DFT results

EuMnSbF (Pmmn), at 3 gigapascals; HSE06; calculated lowest direct band-gap energy E_dir 1.123 eV; largest single-site spin moment (m_max) 6.694 μB
In2Al5As6Sb (R3m); r2SCAN+D3(BJ); calculated lowest direct band-gap energy E_dir 0.213 eV
Ir4Sb4TeSe3 (R3); HSE06; calculated lowest direct band-gap energy E_dir 1.936 eV
Zn6Te5S (Cm), +1% (001) biaxial strain; HSE06+D3(BJ); calculated lowest direct band-gap energy E_dir 1.370 eV; energy difference ΔE with respect to the unstrained lattice 1.752 meV per atom; average in-plane normal stress (+ tensile, − compressive) 1.088 GPa
RbCdClBr2 (P2_1/m), +1.5% (001) biaxial strain; HSE06; calculated lowest direct band-gap energy E_dir 4.291 eV
SbOF (Pna2_1); GLLB-SC; calculated lowest direct band-gap energy E_dir 5.983 eV
HfZrSnS6 (R3); LDA; calculated lowest direct band-gap energy E_dir 0.884 eV
YScAu2O6 (P2/m); evGW0@r2SCAN; calculated lowest direct band-gap energy E_dir 2.444 eV
KPF6 (Fm-3m); TPSSh; calculated lowest direct band-gap energy E_dir 8.870 eV
InAlSTe (Pm), +1% (001) biaxial strain; r2SCAN0; calculated lowest direct band-gap energy E_dir 2.770 eV
inverse perovskite Ca3SnO, -0.75% (111) biaxial strain; B1WC; calculated lowest direct band-gap energy E_dir 0.555 eV; energy difference ΔE with respect to the unstrained lattice 1.469 meV per atom; average in-plane normal stress (+ tensile, − compressive) -1.183 GPa
In4GaAs4Sb (I-4m2), +1.5% (001) biaxial strain; PBE0; calculated lowest direct band-gap energy E_dir 0.487 eV